DFT results

| compound | symmetry | case | method | remark | result | experimental value |
|---|---|---|---|---|---|---|
| Ba3 Ca1 O9 Ru2 | P-3m1 | - | r2SCAN | - | density of states within about 0.4 eV of the Fermi level 0.607 states/eV per atom | - |
| (1 0 0)-oriented Co1 Ti3 surface | Imm2 | slab thickness = 4.3 Å | r2SCAN | doubtful | calculated band gap 0.00 eV | bulk Co1 Ti3 (phase not stated): band gap = 0 eV (a metal, no gap) |
| Ag2 Be1 Se4 Si1 | I-4 | - | DD-RSH-CAM | - | calculated band gap 2.65 eV | - |
| Sc5Fe2Cu | Fmmm | Au substituting for Cu, 1 in 4 | r2SCAN | - | lattice constant a 9.513 Å; lattice constant b 9.520 Å; lattice constant c 13.29 Å; mean distance from the doped site to its 8 nearest neighbours 2.909 Å; change in volume per atom 0.773 % | - |
| As5 Sc1 Y4 | I4/m | titanium atom occupying a scandium lattice site, 1 in every 4 substituted | r2SCAN | - | density of states within about 0.4 eV of the Fermi level 0.153 states/eV per atom | - |
| Zr3Ni4Ge2Si2 | Immm | - | PET-OMat-S (machine-learned potential) | - | shear modulus (Hill average) 91.08 GPa; Young's modulus (Hill average) 228.3 GPa; Poisson's ratio (Hill average) 0.253; longitudinal speed of sound in a polycrystal 6.161 km/s; transverse speed of sound in a polycrystal 3.541 km/s; elastic Debye temperature 477.4 K | - |
| I1 Se1 Tl3 | P63/mmc | - | r2SCAN | - | lattice constant a 7.517 Å; lattice constant c 7.734 Å | - |
| (1 1 0)-oriented Ba3 Ca1 surface | P4/mmm | slab thickness = 16.9 Å | HSE06 | - | calculated band gap 0.00 eV | - |
| Hf2ZrC3 | I4/mmm | - | r2SCAN | - | density of states within about 0.2 eV of the Fermi level 0.120 states/eV per atom | - |
| montebrasite (LiHAlPO5) | - | neutral lithium on the aluminum site (site 1 of 2), 36-atom supercell, elemental reference states | HSE06 | doubtful: it includes the strain energy of another functional's geometry | formation energy 9.28 eV | - |
| As2 Cd1 | P41212 | - | PBEsol | - | volume 26.9 Å³ per atom | - |
| In1 Mg9 Sn2 | P4/mmm | thallium atom occupying an indium lattice site, 1 in every 4 substituted | HSE06 | doubtful: it includes the strain energy of another functional's geometry | substitution energy 0.17 eV | - |
| (1 0 1)-oriented Cu2 In1 Sc2 surface | P4/mbm | slab thickness = 12.3 Å | HSE06 | - | density of states within about 0.2 eV of the Fermi level 0.562 states/eV per atom | - |
| Mg2 Mn1 O3 | Immm | gold atom occupying a manganese lattice site, 1 in every 6 substituted | optPBE-vdW | doubtful: it includes the strain energy of another functional's geometry | substitution energy 3.59 eV | - |
| Cu1 Mn1 Ti4 | P4/mmm | hafnium atom occupying a titanium lattice site (13-fold site), 1 in every 16 substituted | HSE06 | - | density of states within about 0.4 eV of the Fermi level 0.730 states/eV per atom | - |
| chalcopyrite BeSiP2 | - | magnesium atom occupying a beryllium lattice site, 1 in every 16 substituted | r2SCAN | - | calculated widest gap near the Fermi level 1.461 eV; calculated gap between filled and empty levels 1.461 eV | - |
| Mg3LaAl8 | P3 | - | OFR2 | - | density of states within about 0.4 eV of the Fermi level 0.424 states/eV per atom | - |
| Cd1 Hg2 Te4 Zn1 | P-42m | - | HSE06 | - | calculated widest gap near the Fermi level 0.862 eV; calculated gap between filled and empty levels 0.862 eV | - |
| Zn4SiGe3O12 | R3 | - | MACE-MPA-0 (machine-learned potential) | - | formation energy -1.76 eV per atom | - |
| Fe4CoGa | Cm | - | PBEsol | - | net magnetic moment 1.77 μB per atom | - |
| alpha-SnO | - | - | r2SCAN+D3(BJ) | - | lattice constant a 3.800 Å; lattice constant c 4.769 Å; density 6.497 g/cm³; mean distance to the nearest neighbour 2.221 Å; mean distance from Sn to its 4 nearest neighbours 2.221 Å | a = 3.796 Å (litharge type (B10)), density = 6.45 g/cm³ (tetragonal, 298 K) |
| Fe1 Hf2 In1 | P4/mmm | cobalt atom occupying an iron lattice site, 25% Co-doped | PBEsol+DMFT | - | largest lasting moment of a d shell in the paramagnet 0.595 μB; largest instantaneous moment of a d shell 1.707 μB | - |
| ScZrRuCo | P4mm | Hf substituting for Sc, 1 in 8 | r2SCAN | - | density of states within about 0.4 eV of the Fermi level 0.403 states/eV per atom; spin polarisation near the Fermi level 31.71 %; net spin moment of the cell 3.893 μB; largest spin moment on one atom 1.283 μB | - |
| ScV2B6 | P6/mmm | - | r2SCAN | - | lattice constant a 5.239 Å; lattice constant c 3.182 Å | - |
| (1 0 0)-oriented Pt1 Sr1 Zn1 surface | P4/nmm | slab thickness = 10.8 Å | GAM | - | density of states within about 0.2 eV of the Fermi level 0.481 states/eV per atom | - |
| (11-20)-oriented Ba2 Si1 Sn1 Zn2 surface | P-6m2 | slab thickness = 4.5 Å | HSE06 | - | calculated smallest direct gap 0.961 eV | - |
| Fe4 Mo1 Pt1 | F-43m | - | PBEsol | doubtful | density of states within about 0.4 eV of the Fermi level 0.781 states/eV per atom; spin polarisation near the Fermi level -2.89 %; largest spin moment on one atom 1.696 μB | - |
| (10-10)-oriented Al3 Au2 Cu1 Hf3 surface | P-62m | slab thickness = 17.5 Å | r2SCAN+SOC | - | density of states within about 0.2 eV of the Fermi level 0.470 states/eV per atom | - |
| Fe1 Mn1 Si2 | P4/mmm | - | HSE06 | doubtful: a missing or small moment may come from starting with too little spin, or none | density of states within about 0.4 eV of the Fermi level 0.533 states/eV per atom | - |
| (0 0 1)-oriented Bi4 Ti1 surface | C2/c | slab thickness = 9.0 Å | r2SCAN+SOC | doubtful: it includes the strain energy of another functional's geometry | surface energy 0.42 J/m² | - |
| Mn4Co8GaSi3 | R-3m | neutral Co vacancy (site 3 of 4), 48-atom cell | BEEF-vdW | - | density of states within about 0.4 eV of the Fermi level 0.431 states/eV per atom; spin polarisation near the Fermi level 71.20 %; net spin moment of the cell 54.01 μB; largest spin moment on one atom 2.966 μB | - |
| Al1 B2 Ga2 P5 | Cm | - | HSE06 | - | median energy of the optical transitions 5.783 eV | - |